DFT results

Crystal	Space group	Theory	Unscreened Drude plasma frequency ħω_p [eV]	Minimum unscreened ħω_p over polarizations [eV]	First (lowest) plasmon energy [eV]	Solar absorptance of an opaque sample [%]	Luminous transmittance T_lum for a 10 nm thin film [%]	Width of the hyperbolic region [eV]
In2Sc2Zn15	#166	r²SCAN	4.30	4.02	12.54	35	10	0.00